formula  space group  system  method  remark  result
InGaS2Se  Cm  -  PBEsol  doubtful: the gap is so narrow that the bands may be inverted  direction-averaged hole mass mh (harmonic mean) 0.837 m₀
Sr2GeS4  Fddd  -  r²SCAN  -  direction-averaged hole mass mh (harmonic mean) 0.912 m₀
RbClF  I4/mmm, no. 139  -  PBEsol  doubtful  direction-averaged hole mass mh (harmonic mean) 3.437 m₀
Pb4CdSeSTe3  Cm, no. 8  -  r²SCAN  -  direction-averaged hole mass mh (harmonic mean) 0.209 m₀; energy relative to the composition-weighted average of Pb4CdSe2Te3 and Pb4CdS2Te3 in their Cm forms 4.051 meV per atom
Ca6SbP5  P31m, no. 157  -  r²SCAN  -  direction-averaged hole mass mh (harmonic mean) 0.496 m₀; median energy of optical excitations 4.079 eV; energy relative to the composition-weighted average of CaP and CaSb in their P-62m forms 42.38 meV per atom
potassium calcium tin sulfide (K2CaSn2S4)  C2/m, no. 12  -  r2SCAN+rVV10  -  direction-averaged hole mass mh (harmonic mean) 0.775 m₀
LiYPo2  R-3m, no. 166  -  r²SCAN  -  direction-averaged hole mass mh (harmonic mean) 0.297 m₀
Ba2SrCaSe2S2  P2/m  -  r²SCAN  -  direction-averaged hole mass mh (harmonic mean) 0.571 m₀; energy relative to the composition-weighted average of Ba2SrCaSe4 and Ba2SrCaS4 in their P2/m forms 8.076 meV per atom
AlPSiS  P3m1  sheet, 1 layer  HLE16  -  direction-averaged hole mass mh (harmonic mean) 4.476 m₀
barium hafnium sulfide (BaHfS3)  R-3c, no. 167  -  PBEsol  -  direction-averaged hole mass mh (harmonic mean) 0.294 m₀
ordered Mg0.5Cd0.5Te  I-42d, no. 122  -  r²SCAN  -  direction-averaged hole mass mh (harmonic mean) 0.350 m₀; G_VRH 13.75 GPa; polycrystalline Young's modulus (Hill) 36.89 GPa; elastic constant C11 49.58 GPa; elastic constant C12 33.10 GPa; elastic constant C13 33.21 GPa
BaCaCdAsBi  Cmc21  -  GLLB-SC  -  direction-averaged hole mass mh (harmonic mean) 0.144 m₀
FrNa2Cu3P2  R-3m  -  BEEF-vdW  -  direction-averaged hole mass mh (harmonic mean) 0.372 m₀
cesium lanthanum bismuth selenide (Cs2LaBiSe4)  P2/m, no. 10  -  TM  -  direction-averaged hole mass mh (harmonic mean) 0.568 m₀
K2B4BiPO12  P-1, no. 2  -  PBEsol  doubtful  direction-averaged hole mass mh (harmonic mean) 3.318 m₀
BeCd3S2Te2  R3m, no. 160  -  r²SCAN  -  direction-averaged hole mass mh (harmonic mean) 0.315 m₀